Within LDA, a neutral In interstitial in Ca5InGa2 in Fmmm (32-atom cell) is found to have a density of states within about 0.4 eV of the Fermi level of 0.759 states/eV per atom.
The neutral V(Zn) defect in Ca2 Si2 Sr1 Zn2 in R-3m, no. 166 (supercell of 28 atoms) was studied in r2SCAN, where its mean outward shift of the defect site's first shell of neighbours equals 0.009 Å and its largest shift of a host atom equals 0.166 Å.
A neutral Si vacancy (site 5 of 9) in SnSi3 in P3m1 (48-atom cell, Si-rich) was studied in r2SCAN, where its formation energy equals 1.50 eV.
Within GAM, an Au2 Zn3(0001) slab in P-3m1, no. 164 (slab thickness = 10.6 Å) (remark: doubtful) is found to have a density of states within about 0.2 eV of the Fermi level of 0.317 states/eV per atom.
Bi substituting for Ge in SrMg6Ge2 in P4/mmm (1 in 8) was studied in r2SCAN, where its density of states within about 0.4 eV of the Fermi level equals 0.310 states/eV per atom.
Within r2SCAN, Nb1 Rh8 in I4/mmm, no. 139 is found to have a volume of 14.1 Å³/atom.
Within MACE-MPA-0 (machine-learned potential), the (010) surface of FeCo2B in Pnma (9.8 Å film) is found to have a surface energy of 2.88 J/m2.
ordered Hf0.5Zr0.5As0.5P0.5 in P-6m2, no. 187 was studied in SG4, where its density of states within about 0.4 eV of the Fermi level equals 0.278 states/eV per atom.
Pb3SnO in Pm-3m was studied in PBEsol, where its volume equals 25.0 Å³/atom.
Within r²SCAN+D3(BJ), Te substituting for At in Fr2LiYAt6 in I4/mmm (1 in 18) is found to have a substitution energy of 1.95 eV.
Within PBEsol, scheelite-type YVO4 in I41/a is found to have an elastic constant C44 of 58.42 GPa, a Poisson's ratio (Hill average) of 0.326, a longitudinal speed of sound in a polycrystal of 6.957 km/s, a transverse speed of sound in a polycrystal of 3.537 km/s and an elastic Debye temperature of 520.9 K. Experimentally, YVO4 (I41/amd) has a Poisson's ratio of 0.33 (single crystal, Nd-doped).
The S(F) defect in F6 Fr2 Na1 Rh1 in Fm-3m, no. 225 (1 out of 18) was studied in r2SCAN, where its lattice constant a equals 8.975 Å, its mean distance from the doped site to its nearest neighbour equals 2.195 Å and its change in volume per atom equals 3.807 %.
Ge3 Ni1 Pt2 Ti3 in P3m1, no. 156 was studied in r2SCAN, where its lattice constant a equals 4.132 Å and its lattice constant c equals 10.14 Å.
a scheelite strontium tungstate(101) slab in I4_1/a, no. 88 (slab thickness = 14.8 Å) was studied in vdW-DF-C09, where its electron affinity equals 1.10 eV.
The Pb(As) defect (4-fold site) in As3 Ca2 Cu4 Ge1 in C222, no. 21 (1 out of 9) was studied in HSE06, where its substitution energy equals 0.91 eV.
Au2 Ga1 Zr1 in Fm-3m, no. 225 was studied in HSE06 (remark: doubtful: it includes the strain energy of another functional's geometry), where its formation energy equals -0.48 eV/atom.
Within PBEsol, a neutral N vacancy (site 3 of 4) in V3W3N4 in P4mm (40-atom cell) is found to have a density of states within about 0.4 eV of the Fermi level of 0.510 states/eV per atom.
Within r2SCAN, a Heusler UNi2In(110) slab (slab thickness = 4.5 Å) is found to have a density of states within about 0.2 eV of the Fermi level of 1.038 states/eV per atom, a spin polarisation near the Fermi level of 72.94 % and a largest spin moment on one atom of 2.409 μB.
A (100)-oriented slab of Rh3 Ru1 (about 8 Å thick, with cobalt in place of the outermost ruthenium) was studied in PBEsol, where its work function equals 5.08 eV.
Within WC, Ag5 Ca1 F8 in I-4, no. 82 is found to have a density of states within about 0.4 eV of the Fermi level of 0.484 states/eV per atom.
Within LDA, the Sb(S) defect (5-fold site) in Np1 S2 in P4/nmm, no. 129 (12.5% Sb doping) is found to have a density of states within about 0.4 eV of the Fermi level of 2.135 states/eV per atom, a spin polarisation near the Fermi level of 82.88 %, a net spin moment of the cell of 11.98 μB and a largest spin moment on one atom of 3.278 μB.
Within SevenNet-l3i5 (machine-learned potential), the Hg(Cu) defect in Cu2 Sn1 Te3 in Imm2, no. 44 (1 out of 10) is found to have a substitution energy of -0.03 eV.
ordered W0.5Mo0.5GeSi in Amm2, no. 38 was studied in r2SCAN, where its density of states within about 0.4 eV of the Fermi level equals 0.146 states/eV per atom.
The Zn(Pt) defect in Hf2 Pt1 V3 in R-3m, no. 166 (1 out of 4) was studied in HSE06, where its substitution energy equals 2.81 eV.
Within r²SCAN+D3(BJ), the Sb(S) defect (site 1 of 5) in ordered MoS1.25Se0.75 in P3m1, no. 156 (6.67% Sb doping) is found to have a lattice constant a of 3.226 Å, a lattice constant c of 25.36 Å, a mean distance from the doped site to its 3 nearest neighbours of 2.751 Å and a change in volume per atom of 1.332 %.
a Ge1 I3 Tl1(010) slab in Pnma, no. 62 (slab thickness = 6.5 Å) was studied in PBEsol, where its electron affinity equals 3.92 eV.
Within r²SCAN+D3(BJ), the Br(O) defect (next to 2 Sc and 1 Ta) in wolframite-type scandium tantalate (1 out of 16) (remark: doubtful: it includes the strain energy of another functional's geometry) is found to have a substitution energy of 6.19 eV.
Within r2SCAN, C1 In1 Ni1 Rh2 in P4/mmm, no. 123 is found to have a lattice constant a of 4.073 Å, a lattice constant c of 3.888 Å, a density of 10.07 g/cm³, a mean distance to the nearest neighbour of 2.155 Å and a mean distance from C to its 6 nearest neighbours of 2.006 Å.
Within PBEsol, the Fe(Ge) defect in Co7 Ge6 Zr4 in Im-3m, no. 229 (1 out of 12) is found to have a substitution energy of 2.06 eV.
Within revTPSS, the neutral H(i) defect in ordered LaPt2Ga0.5Al1.5 in P-4m2, no. 115 (supercell of 40 atoms) is found to have a density of states within about 0.4 eV of the Fermi level of 0.666 states/eV per atom.
Within optB88-vdW, the In(Al) defect in ordered Ga0.75Al0.25P in I2_12_12_1, no. 24 (1 out of 4) is found to have a theoretical widest gap near the Fermi level of 1.640 eV and a theoretical gap between filled and empty levels of 1.640 eV.
Within SCAN+rVV10, a (100) film of TiNb2Ga2 (about 14 Å thick (on the ordered crystal's own axes)) (remark: doubtful: the cells may be in different spin or electronic states, so their differences needn't come from the stated change) is found to have a work function of 4.03 eV.